DFT results

| formula | space group | observed | method | result |
|---|---|---|---|---|
| monoclinic KSnF5 | C2/c | - | r2SCAN shifted to the HSE06 gap | refractive index for 589 nm light polarised parallel to the c-axis 1.35; refractive index at 589 nm for light polarized along b 1.37; refractive index at 589 nm normal to the bc plane 1.37 |
| hexagonal AuHf4N3 | P6_3/mmc | - | r2SCAN | avg. Bader charge (Au) -1.50 e; avg. Bader charge (Hf) 1.89 e; avg. Bader charge (N) -2.02 e |
| monoclinic Hf2(PO4)2(SeO4) | Cc | - | r2SCAN | mean Hf Bader volume 10.0 Å^3; mean P Bader volume 2.8 Å^3; mean Se Bader volume 8.0 Å^3; mean O Bader volume 17.1 Å^3 |
| hexagonal PbS | P6_3/m | PbS (Fm-3m): refractive index 4.29 (at 619.9 nm), refractive index 3.9 (at 589 nm) | r2SCAN+rVV10 shifted to the HSE06 gap | RI at 589 nm (polarization ⊥ c) 3.73; refractive index for 589 nm light polarised parallel to the c-axis 4.06 |
| tetragonal TiSiSe | P4/nmm | - | HSE06 | theoretical electronic band gap 0.0 eV |
| cubic La12Co6Sn | Im-3 | - | r2SCAN | number of interstitial electrons per formula unit 0.61 |
| rhombohedral La6Zn7 | R-3m | - | r2SCAN | volume-normalized absorption cross section of a small nanosphere in water (400–700 nm) 15 μm²/μm³; volume-normalized absorption cross section of a small nanosphere in water (700–1350 nm) 3.2 μm²/μm³ |
| trigonal ordered K1.5Li0.5MoO4 | P-3m1 | - | r2SCAN | m*_DOS (electrons) 17 m_e; conduction band effective density of states Nc at 300 K 1.8e+21 cm⁻³; energy difference between the first and second conduction bands 0.00 eV; mh* 4.7 m_e; density of states effective mass of holes 9.3 m_e; Nv at 300 K 7.2e+20 cm⁻³ |
| orthorhombic NbTe5 | Cmcm | - | r2SCAN+rVV10 | nearest-neighbour Te–Te distance 2.70 angstrom; minimum niobium–tellurium bond distance d_min 2.87 angstrom |
| Ba2LaBiO6 | I4/m | - | r2SCAN shifted to the HSE06 gap | direct absorption edge (α = 1 μm⁻¹) 4.12 eV; theoretical optical absorption onset relative to Eg 0.58 eV; direct absorption edge (α = 10 μm⁻¹) 4.34 eV; 589 nm absorption coefficient due to k-conserving transitions 0.00 per μm; limiting efficiency of a 0.5-micrometre-thick solar cell based on the direct absorption spectrum 0.0 % |
| monoclinic Y3Ni3Ge | C2/m | - | r2SCAN | interband part of Im ε(ω) at a photon energy of 0.5 eV 72; interband part of Im ε(ω) at a photon energy of 0.75 eV 45; interband part of Im ε(ω) at a photon energy of 1 eV 35; interband part of Im ε(ω) at a photon energy of 1.25 eV 31; interband part of Im ε(ω) at a photon energy of 1.5 eV 26; interband part of Im ε(ω) at a photon energy of 2 eV 18 |
| La2Ir3AgSb4 | P-4m2 | - | r2SCAN | CIELAB lightness L* 70; CIE 1976 a* coordinate -1; colour coordinate b* -1; C* (CIELAB color) 1 |
| K2CuH2F8 | P21/c | - | r2SCAN | E_form -2.1 eV atom⁻¹ |
| Mn3SnN antiperovskite | - | - | r2SCAN | electric field gradient (EFG) Vzz at manganese nuclei -6.50 ×10²¹ V/m²; quadrupole asymmetry parameter for manganese 0.29; unsigned quadrupole coupling constant (QCC) of Mn 51.9 MHz; position of the highest-frequency peak in the manganese NQR spectrum 15.3 MHz; electric field gradient (EFG) Vzz at tin nuclei 4.65 ×10²¹ V/m²; quadrupole asymmetry parameter for tin 0.00 |
| tetragonal NbFe2Ir | P4/mmm | - | r2SCAN | reflectivity for light of wavelength 450 nm 58 %; reflectivity for light of wavelength 550 nm 61 %; reflectivity for light of wavelength 633 nm 61 %; reflectivity for light of wavelength 650 nm 61 % |
| rhombohedral Ba2NiAu6Ge | R-3m | - | r2SCAN | unsigned quadrupole coupling constant (QCC) of Ni 3.58 MHz; position of the highest-frequency peak in the nickel NQR spectrum 1.79 MHz; electric field gradient (EFG) Vzz at germanium nuclei 4.48 ×10²¹ V/m²; quadrupole asymmetry parameter for germanium 0.00; unsigned quadrupole coupling constant (QCC) of Ge 21.2 MHz; position of the highest-frequency peak in the germanium NQR spectrum 3.54 MHz |